Crystal	Space group	Case	Method	Remark	Result
orthorhombic ordered Sn0.5Ge0.25Si0.25	I2_12_12_1, no. 24	substitutional Bi on the Sn site (next to 2 Ge and 2 Sn), 1 in every 16 substituted	r2SCAN+SOC	doubtful: it includes the strain energy of another functional's geometry	substitution energy 0.72 eV
CoPt4	C2/m	Al substituting for Pt, 1 in 24	PBEsol+DMFT	-	largest lasting moment of a d shell in the paramagnet 1.638 μB; largest instantaneous moment of a d shell 1.923 μB
trigonal PdAl6Ge2 (palladium aluminum germanide)	P31m, no. 157	neutral missing Ge atom, relative to the pure elements, supercell of 27 atoms	rVV10	doubtful: it includes the strain energy of another functional's geometry	formation energy -0.11 eV
tetragonal intermetallic YMn2Ga4	I4/mmm, no. 139	-	r2SCAN+rVV10	-	volume 16.4 Å³/atom
ZrNbRu2	Fm-3m	(110) surface, 9.0 Å film	DFT (PBEsol)	-	work function 4.32 eV
triclinic SnTa2Te6 (tin tantalum telluride)	P-1, no. 2	-	rev-vdW-DF2	-	volume 28.8 Å³/atom
orthorhombic Zn3MoN4 (zinc molybdenum nitride)	Pmn2_1, no. 31	substitutional W on the Mo site, 1 in every 4 substituted	HSE06 hybrid DFT	-	computed widest gap near the Fermi level 3.439 eV; computed gap between filled and empty levels 3.439 eV
triclinic BaAg2GeSSe3	P1, no. 1	-	mBEEF	-	computed widest gap near the Fermi level 0.784 eV; computed gap between filled and empty levels 0.784 eV
tetragonal La2Au4Ga3Si (lanthanum gold gallium silicide)	P-4m2, no. 115	-	HSE06 hybrid DFT	-	density of states within about 0.4 eV of the Fermi level 0.404 states/eV per atom
tetragonal intermetallic HfRh2Al5	I4/mmm, no. 139	-	DFT (PBEsol)	-	volume 15.2 Å³/atom
tetragonal intermetallic Rh2PdZn3	P4/mmm, no. 123	neutral missing Zn atom (8-fold site), 24-atom supercell	DFT (PBEsol)	-	density of states within about 0.4 eV of the Fermi level 0.692 states/eV per atom
orthorhombic intermetallic Hf5IrGa2	Fmmm, no. 69	substitutional Sc on the Hf site (6-fold site), 1 in every 20 substituted	MS-B86bl	-	density of states within about 0.4 eV of the Fermi level 0.989 states/eV per atom
trigonal intermetallic La2Ir6Zn	P-3m1, no. 164	-	PET-OMAD-S (machine-learned potential)	-	elastic constant C44 8.32 GPa; highest zone-centre vibration of the computed cell 199.2 cm⁻¹; Poisson's ratio (Hill average) 0.438; longitudinal speed of sound in a polycrystal 3.335 km/s; transverse speed of sound in a polycrystal 1.107 km/s; elastic Debye temperature 142.6 K
monoclinic intermetallic AgAl (100)	C2/m, no. 12	t_film = 12.2 Å	DFT (PBEsol)	-	computed band gap 0.00 eV
orthorhombic ordered Mg0.75Hg0.25Se	Pmn2_1, no. 31	substitutional Ag on the Hg site, 1 in every 4 substituted	r2SCAN meta-GGA	-	lattice constant a 8.386 Å; lattice constant b 7.398 Å; lattice constant c 6.945 Å; mean distance from the doped site to its 4 nearest neighbours 2.640 Å; change in volume per atom -0.485 %
monoclinic Ge7SSe3Te3	Cm, no. 8	substitutional As on the Te site (site 2 of 3), 1 in every 12 substituted	r2SCAN meta-GGA	-	lattice constant a 7.733 Å; lattice constant b 3.975 Å; lattice constant c 23.09 Å; mean distance from the doped site to its 6 nearest neighbours 2.845 Å; change in volume per atom -1.230 %
tetragonal Ba5O4 (barium oxide)	I4/m, no. 87	(100) face, t_film = 8.7 Å	r2SCAN meta-GGA	-	density of states within about 0.2 eV of the Fermi level 0.399 states/eV per atom
monoclinic titanium	C2/m, no. 12	Hf at a substitutional site (site 1 of 2), 1 in every 36 substituted	r2SCAN meta-GGA	-	substitution energy 0.17 eV
hexagonal Hf4ZnAlN2 (hafnium zinc aluminum nitride)	P-6m2, no. 187	-	DFT (PBEsol)	-	lowest optical phonon at the zone centre (negative if imaginary) 54.24 cm⁻¹
Pb4SnZnTe6	P1	neutral Sn-on-Pb antisite (site 4 of 4), 36-atom cell	DFT (PBEsol)	-	mean outward shift of the defect site's first shell of neighbours -0.033 Å; largest shift of a host atom 0.057 Å
La4SiAs2Se	P2/m	-	HSE06 hybrid DFT	-	bulk modulus 66 GPa
trigonal KLi2LuSb2 (potassium lithium lutetium antimonide)	P-3m1, no. 164	-	HSE06 hybrid DFT	-	formation energy -0.86 eV/atom
trigonal FeC6Sn2N6	P-3, no. 147	two-dimensional structure, 2 monolayers	DFT-LDA	-	electron effective mass 2.37 m_e
tetragonal HfTaC2 (hafnium tantalum carbide)	P4/nmm, no. 129	(100) face, t_film = 9.6 Å	HSE03	-	density of states within about 0.2 eV of the Fermi level 0.316 states/eV per atom